Calculated properties

Ni(PF₃)₂(ads) → Ni(PF₃)(ads) + PF₃(ads) on δ-Ni₂Si(100) with Ni termination, axes b < a < c
functional: r2SCAN+rVV10//rev-vdW-DF2
remark: the same calculation in rev-vdW-DF2 missed its lab check; no saddle, as the path falls straight to the products; the top lies below the separated reactants or products
activation energy along the proposed path, from the adsorbed reactant: -0.10 eV

β-Si₃N₄(0001) with 6.0 × 10¹⁴ NH₂/cm² and 6.0 × 10¹⁴ NH/cm², etch step (*N)SiF3 + COF2(g) → *N(COF) + SiF4(g) (COF2 breaking the last Si-N back bond; once the site has reacted with 2 HF; the site also has a dative bond), simulation cell of 1.50 nm²
functional: HSE06-D3(BJ)//r2SCAN+rVV10
remark: r2SCAN+rVV10 missed its lab check on barriers; a higher saddle may lie on the way; a lower path may exist; other bonds change too; the by-product is still bonded; the reference surface relaxed to a lower form; the saddle covers only a later part of the step; the saddle covers only part of the step
activation energy of the reverse reaction starting from the adsorbed products: 3.25 eV

normal Si-Si bond with added nitrogen near the Si(001)/SiO₂ interface in model 2, 1.9 Å on the silicon side of interface no. 1
functional: r²SCAN
remark: one site in one model; shallow levels aren't counted; the defect moves or rebonds away from this site; its rebonding leaves an atom further out short of a bond
equilibrium trap charge state with EF at Ev of Si: 1 e
equilibrium charge state at EF = EC in Si: -1 e

SiO₂ on Si₀.₇₅Ge₀.₂₅(110) pseudomorphic to Si, Si dangling bond (backed by three Si, a centre of the Pb family) with N in place of the Si near the interface, 1.0 angstroms inside the Si₀.₇₅Ge₀.₂₅ from interface 1
functional: HSE06
remark: one site in one model
total spin magnetisation in charge state 0: 0.00 μ_B
shortest bond distance from the N atom, to a neighbouring Si, charge state 0: 1.824 Å
IAO charge of the N atom, charge state 0: -1.00 e